DFT results

Within HSE06, cubic AuW3 in Pm-3n, #223 (+1.6% uniaxial strain along [111], other dimensions held) is found to have an energy relative to the unstrained cell of 3.017 meV/atom and a uniaxial stress, positive in tension of 3.952 GPa. CaCoNiGe2 in I-4m2 (-1% biaxial strain in the (001) plane) was studied in PET-OMat-S (machine-learned potential), where its energy relative to the unstrained cell equals 0.889 meV/atom and its mean in-plane stress, positive in tension equals -0.874 GPa. Within PBEsol, Hg5S3Se2 in Cm (+2.4% uniaxial strain along [010]) is found to have an energy relative to the unstrained cell of 1.982 meV/atom and a uniaxial stress, positive in tension of 1.031 GPa. Within r2SCAN, triclinic Hg4Cd2Se3S3 in P1, #1 (+1% biaxial strain in the (010) plane) is found to have an energy relative to the unstrained cell of 1.232 meV/atom and a mean in-plane stress, positive in tension of 0.763 GPa. Within PBEsol, Cu2ZnSnS4 in I-42m (+2.25% uniaxial strain along [110]) is found to have an energy relative to the unstrained cell of 2.527 meV/atom and a uniaxial stress, positive in tension of 1.922 GPa. Within MACE-MPA-0 (machine-learned potential), orthorhombic Ge2Si7C in Imm2, #44 (+3% shear strain between [010] and [100]) is found to have an energy relative to the unstrained cell of 1.486 meV/atom and a shear stress of 0.849 GPa. GaTi4C3 MAX phase (-2% biaxial strain in the (0001) plane) was studied in PET-OMAD-S (machine-learned potential), where its energy relative to the unstrained cell equals 11.41 meV/atom and its mean in-plane stress, positive in tension equals -7.863 GPa. orthorhombic Co6Ir3MoNb2 in Pmmm, #47 (-1.2% biaxial strain in the (001) plane) was studied in r2SCAN (remark: doubtful), where its energy relative to the unstrained cell equals 4.179 meV/atom and its mean in-plane stress, positive in tension equals -4.555 GPa. monoclinic Si7C in Pm, #6 (+3% biaxial strain in the (100) plane, other dimensions held) was studied in Tersoff (force field), where its energy relative to the unstrained cell equals 25.41 meV/atom and its mean in-plane stress, positive in tension equals 7.488 GPa. SbInO3 in Pnma (+2.4% shear strain between [010] and [001]) was studied in PBEsol, where its energy relative to the unstrained cell equals 1.792 meV/atom and its shear stress equals 1.782 GPa. Within LDA, gray arsenic (-2% uniaxial strain along [1-100]) is found to have an energy relative to the unstrained cell of 2.327 meV/atom and a uniaxial stress, positive in tension of -1.532 GPa. Within PBEsol, trigonal SnGe4Si7 in P3m1, #156 (+1.5% biaxial strain in the (0001) plane) is found to have an energy relative to the unstrained cell of 5.345 meV/atom and a mean in-plane stress, positive in tension of 2.505 GPa. Within PBEsol, rhombohedral ordered ScIn0.5Ga0.5O3 in R3, #146 (-0.75% uniaxial strain along [11-20]) is found to have an energy relative to the unstrained cell of 0.449 meV/atom and a uniaxial stress, positive in tension of -1.511 GPa. Within Stillinger-Weber (force field), rhombohedral Zn6S3Se2Te in R3m, #160 (+1.5% shear strain between [0001] and [1-100]) is found to have an energy relative to the unstrained cell of 0.457 meV/atom and a shear stress of 0.445 GPa. Within MACE-MPA-0 (machine-learned potential), L10 titanium aluminide (+2.25% uniaxial strain along [110], other dimensions held) is found to have an energy relative to the unstrained cell of 4.389 meV/atom and a uniaxial stress, positive in tension of 3.799 GPa. Within MACE-MPA-0+D3(BJ) (machine-learned potential), cubic SiH4 (monosilane) in I-43m, #217 (-2.4% biaxial strain in the (111) plane) is found to have an energy relative to the unstrained cell of 0.568 meV/atom and a mean in-plane stress, positive in tension of -0.321 GPa. Within PET-OMat-S (machine-learned potential), WCu3 in Fm-3m (-3.6% biaxial strain in the (001) plane) is found to have an energy relative to the unstrained cell of 5.201 meV/atom and a mean in-plane stress, positive in tension of -1.290 GPa. chalcopyrite-type zinc tin phosphide (+3% biaxial strain in the (110) plane, other dimensions held) was studied in SG4, where its energy relative to the unstrained cell equals 20.43 meV/atom and its mean in-plane stress, positive in tension equals 4.708 GPa. Within PBEsol, orthorhombic AgCuS (silver copper sulfide) in Cmcm, #63 (-1% biaxial strain in the (001) plane) is found to have an energy relative to the unstrained cell of 1.997 meV/atom and a mean in-plane stress, positive in tension of -1.749 GPa. rhombohedral Au4B in R-3m, #166 (-1.6% biaxial strain in the (0001) plane) was studied in PET-OMat-S (machine-learned potential), where its energy relative to the unstrained cell equals 3.666 meV/atom and its mean in-plane stress, positive in tension equals -2.013 GPa. Within PET-OMAD-S (machine-learned potential), monoclinic Al5InSb6 in Pm, #6 (+0.5% biaxial strain in the (001) plane) is found to have an energy relative to the unstrained cell of 0.552 meV/atom and a mean in-plane stress, positive in tension of 0.565 GPa. L12 Pt3Fe (+0.8% biaxial strain in the (001) plane) was studied in MEAM (force field) (remark: not the ground state), where its energy relative to the unstrained cell equals 1.237 meV/atom and its mean in-plane stress, positive in tension equals 1.701 GPa. Within SevenNet-l3i5 (machine-learned potential), NiCo4Ge2 in R-3m (+1.5% biaxial strain in the (0001) plane) is found to have an energy relative to the unstrained cell of 5.825 meV/atom and a mean in-plane stress, positive in tension of 4.954 GPa. Within SevenNet-0 (machine-learned potential), tetragonal AgY5Se8 in I-4, #82 (+2.25% shear strain between [001] and [100]) is found to have an energy relative to the unstrained cell of 0.587 meV/atom and a shear stress of 0.345 GPa. Within SevenNet-l3i5 (machine-learned potential), tetragonal PdMn3Ti4 in P4/mmm, #123 (-1.6% uniaxial strain along [110]) is found to have an energy relative to the unstrained cell of 1.717 meV/atom and a uniaxial stress, positive in tension of -2.489 GPa. Within optB88-vdW, tetragonal ordered Hf0.75Zr0.25O2 in P-4m2, #115 (-3% biaxial strain in the (110) plane, other dimensions held) is found to have an energy relative to the unstrained cell of 32.85 meV/atom and a mean in-plane stress, positive in tension of -16.75 GPa. Within PET-MAD-S 1.6 (machine-learned potential), cubic Hf3N4 in I-43d (-1.5% biaxial strain in the (110) plane) is found to have an energy relative to the unstrained cell of 5.349 meV/atom and a mean in-plane stress, positive in tension of -5.165 GPa. Sc4P3S in Cmmm (+1.6% biaxial strain in the (100) plane, other dimensions held) was studied in SevenNet-0 (machine-learned potential), where its energy relative to the unstrained cell equals 5.873 meV/atom and its mean in-plane stress, positive in tension equals 3.053 GPa. tetragonal PdPt5Ta4 in P4/mmm, #123 (+3% uniaxial strain along [100]) was studied in HSE06 (remark: doubtful), where its energy relative to the unstrained cell equals 15.94 meV/atom. Within rev-vdW-DF2, Ga8Se5S3 in P3m1 (-1% biaxial strain in the (0001) plane) is found to have an energy relative to the unstrained cell of 1.991 meV/atom and a mean in-plane stress, positive in tension of -1.212 GPa. Within PET-OMAD-S (machine-learned potential), tetragonal ordered RhIn0.25Al0.75 in P4/mmm, #123 (-1% biaxial strain in the (001) plane) is found to have an energy relative to the unstrained cell of 1.304 meV/atom and a mean in-plane stress, positive in tension of -1.387 GPa. tetragonal Cu5NiPt4 in P4/mmm, #123 (+1% biaxial strain in the (001) plane) was studied in PBEsol, where its energy relative to the unstrained cell equals 0.908 meV/atom and its mean in-plane stress, positive in tension equals 1.224 GPa.